Mg6LuSc (P-6m2), +1.8% shear strain between [11-20] and [0001] | PET-OMAD-S (machine-learned potential) | strain energy 0.480 meV/atom | stress in shear 0.381 GPa
ZnGeN2 (zinc germanium dinitride) (R3m), uniaxial [0001] strain of +2%, laterally clamped | MACE-MPA-0+D3(BJ) (machine-learned potential) | strain energy 4.507 meV/atom | σ (uniaxial, tension positive) 6.075 GPa
Ti4SeS7, sheet, -1.5% uniaxial strain along a shortest lattice vector | GFN1-xTB (tight binding) (remark: doubtful: the cells may differ in a second way, such as a distortion that only some of them made, so their differences needn't come from the stated change) | strain energy 0.995 meV/atom | uniaxial membrane stress (negative in compression) -0.719 N/m
anatase-type zirconium oxide, -2.25% strain applied along the [001] axis | PBEsol | strain energy 3.076 meV/atom | σ (uniaxial, tension positive) -2.915 GPa
GeSi9C2 (P3m1), +0.75% biaxial strain in the (0001) plane | PET-MAD-S 1.6 (machine-learned potential) | strain energy 1.151 meV/atom | avg. in-plane stress (+ = tension) 1.443 GPa
cubic lanthanum aluminum oxide, +0.75% biaxial strain parallel to (001) | MACE-MPA-0+D3(BJ) (machine-learned potential) | strain energy 1.428 meV/atom | avg. in-plane stress (+ = tension) 2.765 GPa
cubic barium titanium oxide (Pm-3m), uniaxial [111] strain of -3.6%, laterally clamped | rigid-ion Morse (force field) | strain energy 18.58 meV/atom | σ (uniaxial, tension positive) -13.29 GPa
Y4Ti3SnO14 (R-3m), +3% shear, axes [1-100] and [11-20] | PET-MAD-S 1.6 (machine-learned potential) | strain energy 3.679 meV/atom | stress in shear 3.289 GPa
GaIn3N4 (P3m1), +5.4% shear, axes [11-20] and [0001] | SCAN | strain energy 6.861 meV/atom | stress in shear 2.836 GPa
NbNO (I4_1md), +1.5% biaxial strain parallel to (001) | PET-MAD-S 1.6 (machine-learned potential) | strain energy 5.619 meV/atom | avg. in-plane stress (+ = tension) 4.829 GPa
TiGeSi (F222), +1.5% strain applied along the [100] axis | CHGNet 0.3.0 (machine-learned potential) | strain energy 0.822 meV/atom | σ (uniaxial, tension positive) 1.314 GPa
GeSi2O6 (C2), +1.6% biaxial strain parallel to (100) | rigid-ion Morse (force field) | strain energy 1.347 meV/atom | avg. in-plane stress (+ = tension) 0.967 GPa
WMo2 (Fmmm), -2% strain applied along the [001] axis | PET-OMat-S (machine-learned potential) | strain energy 6.181 meV/atom | σ (uniaxial, tension positive) -6.250 GPa
Ga4PAs2Sb (Pm), -3.6% biaxial strain parallel to (001), zero out-of-plane strain | PET-MAD-S 1.6 (machine-learned potential) | strain energy 32.02 meV/atom | avg. in-plane stress (+ = tension) -6.582 GPa
PbCdS2 (Cm), -2.25% strain applied along the [001] axis | PBE | strain energy 2.267 meV/atom | σ (uniaxial, tension positive) -1.341 GPa
FeCoMn2 (F-43m), +1% biaxial strain in the (111) plane | MEAM (force field) | strain energy 2.445 meV/atom | avg. in-plane stress (+ = tension) 3.300 GPa